Simulation summary

With transition-state theory on r²SCAN+rVV10, we obtain for SiH3Cl adsorbed on a-HfO$_2$ with an OH site density of 6.7 sites/nm² (supercell area 1.19 nm², p$_{gas}$ = 10 Pa) (remark: not checked against measurements; one patch of a glass that a learned potential made) a log10 of the equilibrium fractional coverage by the intact molecule at 250 °C, ignoring reactions of -7.1. With transition-state theory on rev-vdW-DF2//r²SCAN+rVV10, we obtain for (cyclopentadienyl)tris(dimethylamido)hafnium adsorbed on a full inhibitor layer of butanethiol (bound by BuSH → C4H9S* + ½ H2; 6.1 per nm²), less one molecule per cell, on bare W(110) surface (supercell area 1.48 nm², p$_{gas}$ = 10 Pa) (remark: not checked against measurements; the reference layer relaxed to a lower form; with estimated vibrations) a log10 of the equilibrium fractional coverage by the intact molecule at 250 °C, ignoring reactions of -10.8. Calculations on diethylzinc adsorbed on a full inhibitor layer of butanethiol (bound by BuSH → C4H9S* + ½ H2; 5.6 per nm²), less one molecule per cell, on TiN (100), bare (supercell area 1.78 nm², p$_{gas}$ = 10 Pa) with transition-state theory on optB88-vdW//r²SCAN+rVV10 (remark: not checked against measurements; the reference layer relaxed to a lower form; with estimated vibrations) yield a log10 of the equilibrium fractional coverage by the intact molecule at 250 °C, ignoring reactions of -7.6. Calculations on bis(ethylcyclopentadienyl)ruthenium adsorbed on a full inhibitor layer of phenol (bound by phenol → C6H5O* + ½ H2; 2.5 per nm²), less one molecule per cell, on bare Ru(0001) surface (supercell area 1.57 nm², p$_{gas}$ = 10 Pa) with transition-state theory on optB88-vdW//r²SCAN+rVV10 (remark: not checked against measurements; with estimated vibrations) yield a log10 of the equilibrium fractional coverage by the intact molecule at 250 °C, ignoring reactions of -4.2.